First-principles data

Within r2SCAN, AuPd₉Cr₂ [P4/mmm, tetragonal] is found to have a C11 of 209 GPa, a C12 of 151 GPa, a C13 of 152 GPa, a C33 of 208 GPa, a C44 of 76.5 GPa and a C66 of 80.5 GPa.

Al₂Au₂Mg [Pmmn, orthorhombic] was studied in r2SCAN, where its C44 equals 53.9 GPa, its C55 equals 49.4 GPa and its C66 equals 26.6 GPa.

Within r2SCAN, Zn₆Au₅Ag [Immm, orthorhombic] is found to have a C44 of 55.7 GPa, a C55 of 8.7 GPa and a C66 of 53.3 GPa.

Within r2SCAN, ZnIn2Ga6 [P2/m] is found to have a C11 of 77.3 GPa, a C12 of 40.1 GPa, a C13 of 50.8 GPa, a C22 of 85.8 GPa, a C23 of 33.2 GPa and a C33 of 82.0 GPa.

C₆H₁₆Cl₂P₂Sn [P1̄, triclinic] was studied in r2SCAN+rVV10, where its C24 equals 0.7 GPa, its C25 equals 0.5 GPa, its C26 equals 4.4 GPa, its C34 equals -3.4 GPa, its C35 equals -2.2 GPa and its C36 equals 1.4 GPa.

NiCo₂Ti₆ [Fmmm, orthorhombic] was studied in r2SCAN, where its C44 equals 83.6 GPa, its C55 equals 91.6 GPa and its C66 equals 84.3 GPa.

Within r2SCAN+rVV10, Mg4MnTe5 [I-4] is found to have a C11 of 53.5 GPa, a C12 of 30.6 GPa, a C13 of 34.4 GPa, a C33 of 49.7 GPa, a C44 of 18.2 GPa and a C66 of 14.4 GPa.

Within r2SCAN, RhLa₂Ge [Amm2, orthorhombic] is found to have a C44 of 22.4 GPa, a C55 of 24.0 GPa and a C66 of 17.2 GPa.

C₃H₅N₅O₃Zn [Cc, monoclinic] was studied in r2SCAN+rVV10, where its C11 equals 83.9 GPa, its C12 equals 39.4 GPa, its C13 equals 29.3 GPa, its C22 equals 65.1 GPa, its C23 equals 24.0 GPa and its C33 equals 42.0 GPa.

calcite-type indium borate was studied in r2SCAN, where its C11 equals 337 GPa, its C12 equals 143 GPa, its C13 equals 119 GPa, its C33 equals 199 GPa, its C44 equals 72.3 GPa and its C14 equals 22.3 GPa.

Within r2SCAN+rVV10, CuC₆O₆S₂F₄·6H₂O [P1̄, triclinic] is found to have a C11 of 36.8 GPa, a C12 of 18.0 GPa, a C13 of 18.2 GPa, a C22 of 45.9 GPa, a C23 of 18.1 GPa and a C33 of 28.3 GPa.

C8H8N4S [P-1] was studied in r2SCAN+rVV10, where its C11 equals 26.7 GPa, its C12 equals 10.5 GPa, its C13 equals 11.1 GPa, its C22 equals 19.5 GPa, its C23 equals 5.8 GPa and its C33 equals 42.8 GPa.